Simulation summary

According to r2SCAN, ReV7Ca12O32 (space group P1) (remark: the magnetic order is undecided) has a maximum local moment m_max of 0.70 μ_B, a magnetisation μ0M of 0.04 T and a min(E_non-FM) − EFM of 0.0 meV per magnetic atom.
At the PBE0 level, FeIn8P7F48 (space group P1) (remark: the magnetic order is undecided) shows a maximum local moment m_max of 4.01 μ_B and a magnetisation μ0M of 0.05 T.
According to r2SCAN, Ir2AlO6 (space group P321) (remark: the magnetic order is undecided) has a maximum local moment m_max of 0.46 μ_B, a magnetisation μ0M of 0.00 T, an absolute DOS spin polarization at EF of 0.00 % and a min(E_non-FM) − EFM of -3 meV per magnetic atom.
According to r2SCAN+U, LiNiNbO4 (space group P4122) has a maximum local moment m_max of 1.68 μ_B, a magnetisation μ0M of 0.00 T and a min(E_non-FM) − EFM of -2 meV per magnetic atom.
At the r2SCAN+U level, Sc2Cu2O5 (space group Pna2_1) shows a maximum local moment m_max of 0.67 μ_B, a magnetisation μ0M of 0.00 T and a min(E_non-FM) − EFM of -1 meV per magnetic atom.
According to r2SCAN+rVV10, NbSr2O4 (space group I4/mmm) has a maximum local moment m_max of 0.31 μ_B, a magnetisation μ0M of 0.00 T, an absolute DOS spin polarization at EF of 0.00 % and a min(E_non-FM) − EFM of -8 meV per magnetic atom.
At the r2SCAN level, VZr8Y7N16 (space group P-1) shows a maximum local moment m_max of 1.98 μ_B, a magnetisation μ0M of 0.00 T, an absolute DOS spin polarization at EF of 0.00 % and a min(E_non-FM) − EFM of -17.3 meV per magnetic atom.
At the r2SCAN level, RuCu3O6 (space group R-3) shows a maximum local moment m_max of 1.20 μ_B, a magnetisation μ0M of 0.12 T, an absolute DOS spin polarization at EF of 93 % and a min(E_non-FM) − EFM of 33 meV per magnetic atom.
According to r2SCAN, MnRhAl2 (space group P4/mmm) has a maximum local moment m_max of 2.89 μ_B, a magnetisation μ0M of 0.56 T, an absolute DOS spin polarization at EF of 14 % and a min(E_non-FM) − EFM of 25 meV per magnetic atom.
At the r2SCAN level, Ru16CrBi7O48 (space group P-31m) shows a maximum local moment m_max of 2.46 μ_B, a magnetisation μ0M of 0.00 T, an absolute DOS spin polarization at EF of 0.00 % and a min(E_non-FM) − EFM of -75.3 meV per magnetic atom.
At the r2SCAN level, FePd2Pt2 (space group C2/m) shows a maximum local moment m_max of 3.51 μ_B, a magnetisation μ0M of 0.75 T, an absolute DOS spin polarization at EF of 68 % and a min(E_non-FM) − EFM of 62 meV per magnetic atom.
At the r2SCAN+rVV10 level, Zr6MgO12 (space group R-3) shows a maximum local moment m_max of 0.12 μ_B, a magnetisation μ0M of 0.10 T, an absolute DOS spin polarization at EF of 55 % and a min(E_non-FM) − EFM of 7 meV per magnetic atom.
According to r2SCANh, Bi8Y7Sr16SiO48 (space group P1) (remark: the magnetic order is undecided) has a maximum local moment m_max of 0.17 μ_B and a magnetisation μ0M of 0.01 T.
At the r2SCAN+U level, FeKF4 (space group Cmcm) shows a maximum local moment m_max of 4.03 μ_B, a magnetisation μ0M of 0.00 T and a min(E_non-FM) − EFM of -96 meV per magnetic atom.
According to r2SCAN+U, Mn3Ni2O8 (space group R-3m) has a maximum local moment m_max of 2.69 μ_B, a magnetisation μ0M of 0.75 T and a min(E_non-FM) − EFM of -48 meV per magnetic atom.
At the r2SCAN0 level, RuRh8Ga7F48 (space group R-3) (remark: the magnetic order is undecided) shows a maximum local moment m_max of 0.67 μ_B and a magnetisation μ0M of 0.02 T.